DFT results

When interstitial Fe in GaAl7N8 (Cm) (an ordered alloy) is calculated with hybrid DFT (HSE06), the r_min(Fe–N), charge state q = +3 is 1.98 Å, the r_min(Fe–N), charge state q = +2 is 2.08 Å, the r_min(Fe–N), charge state q = +1 is 2.06 Å, the r_min(Fe–N), charge state q = 0 is 1.97 Å and the r_min(Fe–N), charge state q = -2 is 1.87 Å.